Calculated properties

Q: What does r2SCAN+rVV10 give for rhombohedral scandium bromide (ScBr$_3$) (R$\bar{3}$, No. 148) (calculated at 300 K)?
A: The a-axis lattice thermal conductivity of a single 100 nm grain is 1.9 W/(m·K), the phonon thermal conductivity in the b direction inside one 100 nm grain is 1.9 W/(m·K) and the lattice thermal conductivity κ$_L$ of an individual 100 nm crystallite along the c axis is 0.56 W/(m·K).

Task: estimate the r2SCAN+rVV10 result for tetragonal iron indium selenide (FeIn$_2$Se$_4$) (I$\bar{4}$2m, No. 121) (calculated at 300 K).
Answer: a-axis lattice thermal conductivity of a single 100 nm grain 3.1 W/(m·K), phonon thermal conductivity in the b direction inside one 100 nm grain 3.1 W/(m·K) and lattice thermal conductivity κ$_L$ of an individual 100 nm crystallite along the c axis 2.8 W/(m·K)

Task: estimate the r2SCAN meta-GGA result for monoclinic Gd$_3$SbO$_3$ (C2/m, No. 12) (calculated at 600 K).
Answer: a-axis lattice thermal conductivity of a single 100 nm grain 0.98 W/(m·K), phonon thermal conductivity in the b direction inside one 100 nm grain 1.6 W/(m·K) and lattice thermal conductivity κ$_L$ of an individual 100 nm crystallite along the c axis 0.96 W/(m·K)

Q: What does r2SCAN meta-GGA give for tetragonal barium nickel nitride (Ba$_2$NiN$_2$) (I4/mmm, No. 139) (calculated at 300 K)?
A: The a-axis lattice thermal conductivity of a single 100 nm grain is 2.5 W/(m·K), the phonon thermal conductivity in the b direction inside one 100 nm grain is 2.5 W/(m·K) and the lattice thermal conductivity κ$_L$ of an individual 100 nm crystallite along the c axis is 2.7 W/(m·K).

Q: What does r2SCAN+U give for CaNiPd3O8 (R-3m) (at 600 K)?
A: The a-axis lattice thermal conductivity of a single 100 nm grain is 8.4 W/(m·K), the phonon thermal conductivity in the b direction inside one 100 nm grain is 8.4 W/(m·K) and the lattice thermal conductivity κ$_L$ of an individual 100 nm crystallite along the c axis is 1.6 W/(m·K).

Q: What does r2SCAN+rVV10 give for orthorhombic ordered Sr$_{0.75}$Ca$_{0.25}$S (Cmmm, No. 65) (calculated at 300 K)?
A: The a-axis lattice thermal conductivity of a single 100 nm grain is 4.5 W/(m·K), the phonon thermal conductivity in the b direction inside one 100 nm grain is 4.2 W/(m·K) and the lattice thermal conductivity κ$_L$ of an individual 100 nm crystallite along the c axis is 5.6 W/(m·K).

Task: estimate the r2SCAN+U result for heterosite FePO$_4$ (calculated at 300 K).
Answer: a-axis lattice thermal conductivity of a single 100 nm grain 4.8 W/(m·K), phonon thermal conductivity in the b direction inside one 100 nm grain 5.5 W/(m·K) and lattice thermal conductivity κ$_L$ of an individual 100 nm crystallite along the c axis 5.1 W/(m·K)

Task: estimate the r2SCAN+rVV10 result for monoclinic Ba$_3$Si$_2$As$_4$ (C2/c, No. 15) (calculated at 300 K).
Answer: a-axis lattice thermal conductivity of a single 100 nm grain 1.1 W/(m·K), phonon thermal conductivity in the b direction inside one 100 nm grain 0.90 W/(m·K) and lattice thermal conductivity κ$_L$ of an individual 100 nm crystallite along the c axis 0.97 W/(m·K)

Task: estimate the r2SCAN+rVV10 result for orthorhombic barium zinc chloride (BaZnCl$_4$) (Pnna, No. 52) (calculated at 300 K).
Answer: a-axis lattice thermal conductivity of a single 100 nm grain 0.64 W/(m·K), phonon thermal conductivity in the b direction inside one 100 nm grain 0.56 W/(m·K) and lattice thermal conductivity κ$_L$ of an individual 100 nm crystallite along the c axis 0.43 W/(m·K)

Task: estimate the r2SCAN meta-GGA result for marcasite LiO$_2$ (calculated at 300 K).
Answer: a-axis lattice thermal conductivity of a single 100 nm grain 4.2 W/(m·K), phonon thermal conductivity in the b direction inside one 100 nm grain 5.6 W/(m·K) and lattice thermal conductivity κ$_L$ of an individual 100 nm crystallite along the c axis 3.3 W/(m·K)

Task: estimate the r2SCAN+rVV10 result for orthorhombic calcium bismuth telluride (Ca$_3$BiTe) (Cmce, No. 64) (calculated at 600 K).
Answer: a-axis lattice thermal conductivity of a single 100 nm grain 0.42 W/(m·K), phonon thermal conductivity in the b direction inside one 100 nm grain 0.65 W/(m·K) and lattice thermal conductivity κ$_L$ of an individual 100 nm crystallite along the c axis 0.60 W/(m·K)

Task: estimate the r2SCAN meta-GGA result for triclinic magnesium titanium oxide (MgTiO$_3$) (P$\bar{1}$, No. 2) (calculated at 600 K).
Answer: a-axis lattice thermal conductivity of a single 100 nm grain 6.2 W/(m·K), phonon thermal conductivity in the b direction inside one 100 nm grain 5.3 W/(m·K) and lattice thermal conductivity κ$_L$ of an individual 100 nm crystallite along the c axis 3.3 W/(m·K)